- outward H diffusion at stepped Mo(321), from the preferred subsurface site in the top 2.15 Å to the preferred adsorption site, at 1.8 H atoms per nm²: RPBE on rescaled rev-vdW-DF2 geometries overall ΔE‡ (no ZPE correction) 0.10 eV
- gas-phase abstraction Rh(acac)(cod) + H → Rh(cyclo[CH2CH2CHCHCH2CHCHCH])(acac) + H2, acac: acetylacetonate, cod: 1,5-cyclooctadiene: transition-state theory with Eckart tunneling on PW6B95-D3(BJ)//ωB97X-D3(BJ) (remark: not checked against measurements) log₁₀[k$_∞$(100 °C)/(cm³ molec⁻¹ s⁻¹)] -11.5, log₁₀[k$_∞$(200 °C)/(cm³ molec⁻¹ s⁻¹)] -11.3, log₁₀[k$_∞$(300 °C)/(cm³ molec⁻¹ s⁻¹)] -11.1, log₁₀[k$_∞$(400 °C)/(cm³ molec⁻¹ s⁻¹)] -11.0
- a shorted capacitor of wurtzite Al0.67Sc0.33N (0001) between Nb-ended NbN(111) electrodes, 8 cation planes thick, ordered alloy with zigzag chains of the rarer cation, rock-salt NbN strained to fit the film, abrupt single-domain model: self-consistent HSE06 on r²SCAN+rVV10 geometries (remark: the same calculation in HSE06 missed its lab check; the electrode is strained by up to 5.0%; a hybrid is unreliable in the metal) electron injection barrier at the electrode from which the polarization points away 1.45 eV, conduction-band offset from the electrode Fermi level (P toward the interface) 0.64 eV, φ$_{Bp}$ at the interface where P points from the electrode into the film 2.58 eV, Φ$_p$ (P pointing toward the interface) 3.39 eV
- the gas-phase dissociative electron attachment e⁻ + TeMeCl → TeCl + CH3⁻: r²SCAN-D4//ωB97X-D3(BJ) (remark: not checked against measurements) reaction threshold energy from thermochemistry at 0 K 2.17 eV
- COH* on Al-terminated Al$_3$Ti(110): r²SCAN+rVV10//rev-vdW-DF2 (remark: the same calculation in rev-vdW-DF2 missed its lab check) ΔE$_f$ (vs. CH$_4$(g), H$_2$O(g), H$_2$(g)) 2.41 eV
- one Li atom on suspended single-layer 1H-MoS$_2$ with a pair of neighbouring V_S in the upper face, initial adsorption site, atom arriving from below: r²SCAN+rVV10 (remark: this method missed its lab check) out-of-plane position relative to the sheet centre plane -3.07 Å
- amorphous Si$_3$N$_4$ film surface with NH$_2$ and NH site densities of 4.3 and 4.3 nm⁻², respectively, reaction [C2H3O2]* + Mo(PhEt)2 → [C2H3O2]Mo(PhEt)* + PhEt (Mo(PhEt)2 = bis(ethylbenzene)molybdenum) at a full inhibitor layer of acetic acid (bound by AcOH + NH2* → C2H3O2* + NH3; 4.3 per nm²), in-plane cell area 1.16 nm², pressure of the gas 10 Pa: transition-state theory on HSE06-D3(BJ)//r²SCAN+rVV10 (remark: not checked against measurements; crowded by its periodic images; from a constrained structure, not a true saddle; its edge-sharing tetrahedra may be unusually reactive; one patch of a glass that a learned potential made; the slab has a lower form; the top may be a constrained point on the way into the layer; with estimated vibrations) Arrhenius E$_a$ of the reaction from the adsorbed state at 250 °C 2.70 eV, lg(k/s⁻¹) for the reaction starting from the adsorbed state, 250 °C -14.4
- amorphous Ga-Zn-O with Ga:Zn = 5:1, H atom (neighbours Ga at 1.61 Å (which has 3 O), Zn at 1.85 Å (4 O); nearest O at 2.41 and 2.73 Å) at an O vacancy holding one H (charge 0; as H on metal; the missing O was bonded to 2 Ga and 1 Zn; nearest metals Ga at 1.6 Å, Ga at 1.8 Å, Zn at 2.2 Å, Ga at 2.9 Å and Ga at 3.1 Å): HSE06 on r²SCAN geometries (remark: a learned potential made the glass; it may ionize in a larger cell; this form is never the stable one in HSE06) s-like net spin within the atom's PAW radius 0.051 electrons
- bare Rh(111) surface, surface Rh atom (bonded to H and 9 Rh, and to Si of the adsorbate; 0.1 Å above the adsorbate-free surface's top heavy atom; one of 2 alike) beside reacted SiH3 (split into SiH (on Rh) and 2 × H (on Rh)), at a coverage of 1.01/nm²: RPBE ΔSCF on r²SCAN+rVV10 geometries (remark: its lab check passed, but had no case like this; other products may be lower) Rh 3d5/2 binding energy (referenced to the Fermi level, calibrated to one measured line) 307.02 eV, Rh 3d5/2 relative binding energy (substrate line set to zero) -0.20 eV
- the product complex of the gas-phase abstraction MoO2Cl2 + CH3 → MoO2Cl + CH3Cl, doublet: PBE0-D3(BJ)//ωB97X-D3(BJ) (remark: not checked against measurements) enthalpy minus the summed enthalpies of the isolated reactants, all at 298 K -2.0 kJ/mol
- 3C-SiC, arsenic at an interstitial site (As$_{i}$), q = +1, 2S = 2, no scattering by free electrons or holes: r²SCAN + T-matrix and Boltzmann transport (remark: this method missed its lab check on dopants that give free carriers; the defect's scattering is probably a little low; leaves out scattering by the defect's spin or reorientation; may not be converged in the phonon mesh; rough, as it's largely extrapolated to long waves) lattice thermal conductivity at 300 K for a defect concentration of 1 × 10²¹ cm⁻³ 54.2 W/m·K
- amorphous 3:1:1 indium-gallium-zinc oxide, free of defects: LAK on r²SCAN geometries (remark: such values missed their lab check, which had only other elements; a learned potential made the glass) ¹¹⁵In ⟨abs(C_Q)⟩ (mean over 4 quenched cells) 197 MHz, site-averaged absolute QCC (C_Q) of In-115, minimum among 4 quenched structures 184 MHz, mean absolute ¹¹⁵In quadrupolar coupling constant C_Q (maximum of 4 quenched samples) 205 MHz, scatter (1σ) of the mean size of the quadrupole coupling C_Q of ¹¹⁵In (over 4 quenched samples) 10 MHz
- Co (space group P6$_3$/mmc, #194), densely packed steps that alternate between A and B on the (0001) facet, average of the two alternating single-layer steps on the unreconstructed stepped (01$\bar{1}$8) surface with 8.5 Å wide terraces: r²SCAN+rVV10 on rescaled PBEsol geometries (remark: such dipoles came out smaller than the few measured ones) step dipole moment per repeat unit (positive when it reduces the work function) 0.210 D
- amorphous In-Ga-Zn oxide (In:Ga:Zn = 1:2:1), O atom (bonded to 1 In and 2 Ga; 3.63 Å from the defect) (the lower in coupling of 2 such) at an O vacancy holding two H (charge 0; as two H on metals; the missing O was bonded to 1 Ga and 3 Zn; nearest metals Zn at 1.7 Å, Zn at 1.9 Å, Zn at 1.9 Å, Ga at 2.4 Å and In at 3.5 Å): HSE06 on r²SCAN geometries (remark: such values missed their lab check; a learned potential made the glass; includes a lasting rearrangement of the glass) ¹⁷O quadrupolar coupling constant C_Q 6.13 MHz
- two-atom system of uncharged Co and Hg in free space, lowest-lying state found, unrestricted orbitals: scalar-relativistic MP2 (remark: less sure, as one determinant describes the pair poorly; unlike r2SCAN's) net unpaired electron count at an internuclear distance of 1.1 Å 3
- amorphous In-Ga-Zn oxide (In:Ga:Zn = 1:1:4), Zn atom (bonded to 4 O; 2.79 Å from the defect) at an O vacancy (charge 0; the missing O was bonded to 4 Zn; nearest metals Zn at 1.7 Å, Zn at 1.8 Å, Zn at 2.0 Å, Zn at 2.1 Å and Zn at 2.8 Å): HSE06 on r²SCAN geometries (remark: such values missed their lab check; a learned potential made the glass) ⁶⁷Zn C_Q 16.4 MHz
- SiH$_3$N(C(CH$_3$)(NCH$_3$))(CH$_3$)* → Me-amd* + SiH$_3$* on the Ru(10$\bar{1}$5) surface, Me-amd: N,N'-dimethylacetamidinate: RPBE//rev-vdW-DF2 (remark: not checked against measurements) reaction energy relative to isolated adsorbed species, without coadsorbate interactions -0.63 eV
- Al(C2H5)F adsorbed on Al-terminated RuAl(100): optB88-vdW//rev-vdW-DF2 (remark: the same calculation in rev-vdW-DF2 missed its lab check) reaction energy to form it from solid aluminum and gaseous CH$_4$, HF and H$_2$ -1.16 eV
- decomposition of surface-bound CH$_3$CH$_2$OH to surface-bound CH$_2$CH$_2$OH and hydrogen adatom on Ni(111): r²SCAN+rVV10//rev-vdW-DF2 (remark: the same calculation in rev-vdW-DF2 missed its lab check) intrinsic activation energy of the surface step, from the adsorbed reactant 0.79 eV, E$_{TS}$ relative to the gas-phase reactant -0.04 eV
- α-quartz SiO$_2$ (space group P3$_2$21, #154), defect pair of a carbon substitutional on silicon and an oxygen-site vacancy (CSi–VO), charge +1, spin 1/2, about C1 symmetry, nucleus: O with 1 C at 1.27 Å and 1 Si at 1.70 Å, 3.95 Å from the atom with the most spin: DD-PBE0 on HSE06 geometries (remark: this charge is never the stable one) Fermi contact hyperfine coupling a$_{iso}$ of ¹⁷O -3.64 MHz, uniaxial hyperfine constant b of the oxygen-17 nucleus (A∥ = a + 2b) -0.84 MHz, eQV_zz/h at the ¹⁷O nucleus -9.94 MHz, atomic spin population (Voronoi partitioning) 0.015 electrons
- slab model of the tetragonal ZrO$_2$ (100) surface (P42/nmc, free-standing, 8 cation layers), ε$_∥$ = -3% (biaxial), both faces clean, (hkl) in the 3.6 × 3.6 × 5.2 Å setting: r²SCAN+rVV10 (remark: not checked against measurements; the film left that phase as it relaxed, and what it became depends on the search) slab excess energy over the equally strained bulk, divided by the combined area of both faces 1.537 J/m2, energy above the unstrained bulk P21/c phase 546.0 meV per cation, absolute vacuum-level difference between the two surfaces 0.00 eV
- Al (space group Fm-3m), cleavage through a sheet of Ca on Al sites in the (111) plane, 3.63 Ca per nm² or 1 per 4 primitive cells of the plane, neutral cell, cut between atomic planes 2.30 Å apart: r²SCAN+rVV10 on r²SCAN geometries (remark: not checked against measurements) W$_{sep}$(with Ca) − W$_{sep}$(pure) per Ca atom for rigid cleavage -0.36 eV, critical stress σ$_c$ for rigid cleavage, estimated at the r²SCAN peak-stress opening 12.1 GPa, estimated change in peak cohesive stress (σ$_{max}$ − σ$_{max}$,pure)/σ$_{max}$,pure at the r2SCAN peak-traction opening -13.7 %
- hydroxyl-covered (111) facet of bixbyite-structured In$_2$O$_3$ carrying 3.4 bridged OH groups per square nanometer, after taking up 2.3 HCl per square nanometer, surface unit cell of 1.78 nm²: r²SCAN+rVV10 (remark: a rebuilt layer, which a real surface needn't reach; from a provisional projection) initial mean ICOHP of intact In–O backbonds, surface In later bonded to 1 added Cl -3.56 eV, mean ICOHP of the intact In–O back bonds after modification, for surface In bonded to 1 added Cl -3.45 eV
- dissociation C$_3$H$_7$NO$_3$ ⇌ C$_3$H$_6$NO$_3$⁻ + H⁺ in water, ligand, in any protonation state: L-serinate: PBE0-D3(BJ)/SMD//B3LYP-D4 with 12 explicit outer waters (remark: the method's mean absolute error on like measurements is 1.6 log units) negative base-10 logarithm of the acid dissociation constant at 25 °C 8.3
- chlorine incorporated in place of oxygen in an amorphous In-Ga-O network (In-to-Ga ratio of 1 to 1), oxygen position formerly bound to gallium (2.02 Å) and indium (2.09, 2.17, 2.33 Å), electron chemical potential at the CBM, atomic references ½Cl$_2$ and ½O$_2$: DD-PBE0 (remark: a learned potential made the glass; not checked against measurements; one site in one model; the ion has left its site, so it's more like an interstitial near a neutral vacancy) energy of formation for charge state -1 2.30 eV
- Ni$_2$SrGe (space group P6$_3$/mmc, #194): RPBE + Boltzmann transport (remark: the same calculation in r2SCAN missed its lab check) a-axis phonon-limited resistivity at 373 K 11.0 μΩ-cm, phonon-limited electrical resistivity along c at 373 K 140 μΩ-cm, directionally averaged electron-phonon resistivity at 373 K 15.9 μΩ-cm
- H$_3$O⁺-assisted Si–N scission of Si(OSiH$_3$)$_3$-NHSiH$_3$ (SiON cluster model) by HF in water, extra explicit H2O: 3, etchant: 1 mol/L, preassociated, mechanism: associative: ωB97M-V/C-PCM//B3LYP-D4 (remark: this method missed its lab check; the change with temperature is unreliable; ωB97M-V's Si-N barriers are far below those from measured etch rates) log10 of the reaction rate per bond in 1/s from the Eyring equation at 80 °C with the preassociated etchant complex at 1 M 6.5
- reaction Ru(cyclo[CCHCHCHCHCH])(chd)* → Ru(chd)* + cyclo[CCHCHCHCHCH]* on Ru/Si-terminated CsCl-type RuSi(110), chd: 1,3-cyclohexadiene: r²SCAN+rVV10//rev-vdW-DF2 (remark: the same calculation in rev-vdW-DF2 missed its lab check) intrinsic activation energy of the surface step, from the adsorbed reactant 0.92 eV
- VSi$_2$ (space group P6$_2$22, #180), V-rich by 0.2 at.%: r²SCAN + dilute-defect thermodynamics (remark: this method missed its lab check on diffusion in compounds; a lower path may exist; uses lower magnetic states in which it wasn't relaxed) Q$_{eff}$ for basal-plane diffusion via V vacancies at 300 °C, E$_f$ + E$_m$ 8.23 eV, Q$_{eff}$ ⊥ c (300 °C, Si antisite-vacancy pair, formation + migration) 13.34 eV
- gas-phase reaction Ti(NHtBu)(NMe2)3 → Ti(NH2)(NMe2)3 + Me2C=CH2: ωB97M(2)//PBE0-D3(BJ) (remark: not checked against measurements) one-step activation enthalpy at 298 K 285.3 kJ/mol
- amorphous 3:1:2 indium-gallium-zinc oxide, 24 Zn atoms, defect-free, melt-quenched sample 6: LAK on r²SCAN geometries (remark: such values missed their lab check; a learned potential made the glass) average absolute nuclear quadrupole coupling constant C_Q of ⁶⁷Zn across all sites 18.4 MHz, mean absolute ⁶⁷Zn C_Q of the 15 ZnO4 sites 20.9 MHz, mean absolute ⁶⁷Zn C_Q of the 7 ZnO5 sites 13.9 MHz
- rutile TiO2 with 3 Ga for Ti and 1 interstitial Ga in 12 formula units, lowest arrangement found, stress-free, space group P1, the ideal rutile cell's axes a ≤ b: DFT (PBEsol) (remark: not checked against measurements; the rutile cell can't hold a distortion that may lower it; undoped rutile TiO2 comes out much too soft; includes local shifts around the defects) mean polar displacement Δ_Ti along a 0.026 Å, mean Ti polar displacement ⟨u$_b$⟩ 0.001 Å, polar displacement parallel to c averaged over titanium sites 0.036 Å, P$_{ionic}$ from formal oxidation states 6.7 μC/cm²